First-principles data

With GGA-PBE, we obtain for monoclinic Ni₁₃Ga₈Ge (space group C2/m) a largest spin moment on one atom of 0.000 μB.

With GGA-PBEsol, we obtain for Nb2TiRe (space group P2/m) (+2.4% biaxial strain in the (001) plane, other dimensions held) a mean distance to the nearest neighbour of 2.702 Å, a shortest distance from Ti to its first shell of neighbours of 2.706 Å and a longest distance from Ti to its first shell of neighbours of 3.233 Å.

Calculations on NaLiTa2O6 (space group R32) (+4.5% uniaxial strain along [1-100]) with GGA-PBE yield a mean transverse strain of -0.682 %.

Calculations on trigonal Cd₃SeTe₂ (space group P3m1) (-2.4% axial strain in the [0001] direction) with LDA yield a lowest optical phonon at the zone centre (negative if imaginary) of 28.25 cm⁻¹.

Calculations on rhombohedral MnRuPt₄Al₂ (space group R-3m) with PET-OMat-S (machine-learned potential) yield a volume of 15.0 Å³ per atom.

Calculations on NaIn (space group Fd-3m) with LDA+SOC yield a density of states within about 0.2 eV of the Fermi level of 0.271 states/eV per atom and a mean Fermi velocity of 6.938 10⁵ m/s.

Calculations on tetragonal Y₂RhZn (space group P4/mmm) with GGA-PBE yield a bulk modulus of 79 GPa.

Calculations on PbSnNb2O6 (space group P4/mmm) with PW91 yield a density of states within about 0.2 eV of the Fermi level of 0.414 states/eV per atom.

With LDA, we obtain for HfTi5N6 (space group P-31m) (on the lattice of HfMo5N6) a computed band gap of 0.00 eV.

With GGA-PBEsol, we obtain for Mg2Zn3S4Se (space group R3m) (+4.5% uniaxial strain along [11-20]) a computed band gap of 1.62 eV.

Calculations on a sheet of PbSnS₂ (isotropic in-plane strain of +0.75%) with RPBE yield a hole mass (harmonic mean over directions) of 0.397 m_e.

Calculations on tetragonal In₃GaTe₄ (space group I422) (ε_biax = -3% in the (110) plane) with r²SCAN yield a strain normal to the (110) plane of 1.925 %.

Calculations on cubic Cs₂InBiF₆ (space group Fm-3m) with AM05 yield an electron effective mass of 0.45 electron masses.

With HSEsol, we obtain for rhombohedral Ag₃CuBr₄ (space group R-3m) a computed smallest direct gap of 1.553 eV.

With optB88-vdW, we obtain for trigonal Sn₅S₃Se₇ (space group P3m1) a formation energy of -0.34 eV per atom.

With GGA-PBEsol, we obtain for monoclinic MgGeO₃ (space group C2/m) (ε_biax = -3% in the (001) plane) a lattice constant a of 10.71 Å, a lattice constant b of 2.860 Å, a lattice constant c of 6.575 Å, a density of 4.913 g/cm³, a mean distance to the nearest neighbour of 1.851 Å and a shortest distance from Ge to its first shell of neighbours of 1.724 Å. In the lab, unstrained MgGeO3 (ilmenite, R-3) shows a density of 4.97 g/cm³.